a-InGaZnO4 at a low density of 5.53 g/cm³, Ga atom (bonded to 5 O at 1.89 to 1.95 Å), defect-free, quenched sample 7 by r2SCAN with semicore states (remark: such values missed their lab check; a learned potential made the glass) => quadrupole coupling C_Q of ⁷¹Ga 8.8 MHz